| Formula | Symmetry | System | Theory | Result |
|---|---|---|---|---|
| Mg2RhAl3 (10-10) surface | P63/mmc | d_slab = 13.6 Å | DFT-PBEsol | density of states within about 0.2 eV of the Fermi level 0.415 states/eV per atom |
| RuCo2PtAl4 | Cmmm | - | HSEsol | density of states within about 0.4 eV of the Fermi level 0.223 states/eV per atom |